Computed values

clean (0001) surface of ruthenium, reaction C2H5S* + H2 → EtSH + H* at a full inhibitor layer of ethanethiol (bound by EtSH → C2H5S* + ½ H2; 6.3 per nm²), cell footprint 1.57 nm² | optB88-vdW//r2SCAN+rVV10 (remark: r2SCAN+rVV10 missed its lab check on layers' densities and losses) | reaction energy (from the separated reactants to the adsorbed products) 0.46 eV | reaction energy (from the separated reactants to the separated products) 0.92 eV | desorption energy of the gaseous product 0.46 eV
SiCl* + H* → HCl* + Si* on W(110) | r2SCAN+rVV10//rev-vdW-DF2 (remark: not checked against measurements) | reaction energy (each species adsorbed separately) 1.86 eV
COH* → CO* + H* on the Al-terminated θ-CuAl2(001) surface | optB88-vdW//rev-vdW-DF2 (remark: not checked against measurements) | reaction energy (each species adsorbed separately) -0.30 eV
reaction CH3C(CH2)N* + O* → CH3C(CH)N* + OH* on the Mo(110) surface | r2SCAN+rVV10//rev-vdW-DF2 (remark: not checked against measurements) | reaction energy (each species adsorbed separately) 0.70 eV